crystal, symmetry, case, functional, remark, static k value
MgGeP2O8, C2/m, -, DFT (r2SCAN), -, 8.4
ZrMo2O8, Pmn21, +1% uniaxial strain along [010], DFT (r2SCAN), -, 11.7
ordered Si0.25Ge0.75O2, P-4, -, DFT (PBEsol), -, 5.0
TlPF4, C2, -, DFT (r2SCAN), -, 14.8
Ba2MgS2Cl2, I4/mmm, -, DFT (r2SCAN), -, 18.1
ordered ZnS0.2Se0.6Te0.2, Imm2, -, DFT (PBEsol), doubtful, 10.5
KRhSe2, R-3m, -, DFT (PBEsol), doubtful, 14.7
NaLi2As, Fm-3m, -, DFT (PBEsol), -, 16.1
ordered Na0.4K0.6Br, C2/m, using the Na2Tl3Br5 cell parameters, DFT (PBEsol), -, 6.6
La4Ti3O12, R-3, "(11-20) plane strained biaxially by +2.4%, remaining dimensions unchanged", DFT (r2SCAN), -, 137.9
LuGa2N3, Imm2, -, DFT (PBEsol), -, 11.3
Fr2RbH3, I4/mmm, biaxially strained by -3% in the (100) plane, DFT (PBEsol), -, 11.3